{"compound": "SrSe4", "space_group": "Cmmm", "method": "GGA-PBEsol", "E_form [eV/atom]": -0.67}
{"compound": "Ba4Ra2As3I3", "space_group": "P-1", "method": "GGA-PBEsol", "E_form [eV/atom]": -1.52}
{"compound": "K2RhO2F", "space_group": "P-3m1", "method": "LDA", "remark": "doubtful: it includes the strain energy of another functional's geometry", "E_form [eV/atom]": -1.83}
{"compound": "Cd2GeSiN4", "space_group": "I-4", "method": "r²SCAN", "E_form [eV/atom]": -0.41}